At the r2SCAN+rVV10 level, CF2 adsorbed on hydroxyl-terminated MgO(111) with 13.1 bridging OH groups per nm² (1.09 intact molecules per nm²) (remark: at best metastable, as a reacted form is lower in r2SCAN+rVV10) shows a deformation energy of the surface of 0.83 eV, a deformation energy of the adsorbate of 0.45 eV, an interaction energy of the deformed adsorbate and surface of -2.05 eV, a nonlocal dispersion term of the adsorption energy of -0.17 eV, a zero-point energy change on adsorption of 0.06 eV and a highest harmonic wavenumber of the adsorbate of 1033 cm-1.
According to r2SCAN+rVV10, a shorted metal-ferroelectric-metal structure of Pca2_1 HfO2(001) with Ti-terminated TiN(111) as top and bottom electrodes (8 cation planes thick, rock-salt TiN strained to fit the film, abrupt single-domain model, polarization counted from cubic fluorite, with 1 O added for each outermost cation at its top interface, polarized away from the top interface, planes counted from the interface that the polarization points away from) (remark: not checked against measurements) has a density of states at the Fermi level in cation plane 7 of 0.018 per eV per cation and a density of states at the Fermi level in cation plane 8 of 0.32 per eV per cation.
At the r2SCAN+rVV10 level, the reaction Ga* + F* + CH3OH(g) → Ga(OCH3)* + HF(g) at the added Ga atom (originally bonded to 6 F) on GaF3(01-12) surface with one added formula unit of GaF3 (cell area 2.01 nm²) (remark: not checked against measurements; a state may be metastable) shows a reaction energy of the ligand's uptake of -0.40 eV.
According to r2SCAN+rVV10, the reaction Ge-Se + CH3OH → Ge-OCH3 + H-Se of one molecule with one Ge-Se bond in amorphous-phase GeSe (at one 2.58 Å bond picked as typical, with the attacked Ge bonded to 2 Se and 1 Ge, and the leaving Se to 3 Ge at angles of 92° and 93° to the bond, before the molecule comes) (remark: a learned potential made the glass) has a Bader charge of the attacked Ge of 0.61 e and a Bader charge of the leaving Se of -0.64 e.